Formula; Space group; System; Method; Remark; net unpaired spin inside the atomic Voronoi polyhedron [electrons]
HfO2; Pca21; Sc on Hf's site next to Ta on Hf's site, charge +1, spin 1/2, about C1 symmetry, nucleus: O with 2 Hf at 2.02 to 2.12 Å and 1 Sc at 2.14 Å, 2.67 Å from the atom with the most spin; r2SCAN on HSE06 geometries; the electron may be partly the host's own; 0.070